Within DFT (PBEsol), PdS (P63/mmc, No. 194) is found to have a D(E) averaged from about 0.2 eV below to about 0.2 eV above E_F of 0.501 states/eV per atom and a mean magnitude of the group velocity on the Fermi surface of 3.556 10⁵ m/s.
Within HSE06 hybrid DFT, Sn2Ge5Se2Te5 (Cm, No. 8) is found to have a computed widest DOS gap near the Fermi level E_F of 0.701 eV and a computed occupied-unoccupied gap of 0.701 eV.
Within r²SCAN-L, neutral N in an interstitial position in YCu3Al2 (P6/mmm, No. 191) (vs. pure elements, 36 atoms/cell) (remark: doubtful: it includes the strain energy of another functional's geometry) is found to have a formation enthalpy of -0.8 eV.
Within AM05, a neutral Pd vacancy (next to 8 Pd and 4 Ti) in ScTiPd6 (P4/mmm, No. 123) (vs. pure elements, 32 atoms/cell) (remark: doubtful: it includes the strain energy of another functional's geometry) is found to have a formation enthalpy of 2.3 eV.
The (11-20) surface plane of HfZrBiSb (P-3m1, No. 164) (8.2-Å-thick slab) was studied in DFT-LDA, where its D(E) averaged from about 0.2 eV below to about 0.2 eV above E_F equals 0.757 states/eV per atom.
Within BEEF-vdW, Pt2AgIrCu4Al12 (Cm, No. 8) (remark: doubtful: it includes the strain energy of another functional's geometry) is found to have an energy relative to the composition-weighted average of PtAgCu2Al6 and PtIrCu2Al6 in their P3m1 forms of -5.766 meV atom⁻¹.
Cs2LiAgCl4 (P4mm, No. 99) was studied in vdW-DF-cx (remark: doubtful: it includes the strain energy of another functional's geometry), where its enthalpy of formation equals -1.8 eV atom⁻¹.
Se substituting for Cl (site 1 of 2) in Fr2TaSCl5 (I4mm) (1 in 20) was studied in HSE06 hybrid DFT (remark: doubtful), where its computed widest DOS gap near the Fermi level E_F equals 1.504 eV.
Within r²SCAN-L, Pd6SnTe2 (P31m, No. 157) is found to have a D(E) averaged from about 0.4 eV below to about 0.4 eV above E_F of 0.438 states/eV per atom.
Within DFT (PBEsol), a neutral Cu vacancy in LiCu3MnSe4 (P-43m) (36-atom cell) is found to have a D(E) averaged from about 0.4 eV below to about 0.4 eV above E_F of 0.452 states/eV per atom, a DOS spin polarization near E_F of 79.81 %, a net spin magnetization integrated over the cell of 11 μB and a maximum spin magnetic moment on a single atom of 3.092 μB.
Within r2SCAN meta-GGA, FrAgSnCl6 (P312) is found to have an elastic constant C44 of 5.67 GPa, a Poisson's ratio (Voigt–Reuss–Hill average) of 0.371, a longitudinal acoustic velocity (polycrystalline average) of 2.380 km s⁻¹, a polycrystalline shear wave velocity of 1.077 km s⁻¹ and a θ_D from elastic constants of 110.0 K.
Within HSE06 hybrid DFT, the (100) surface plane of NbWMo3 (I4mm, No. 107) (7.9-Å-thick slab) is found to have a computed bandgap of 0.0 eV.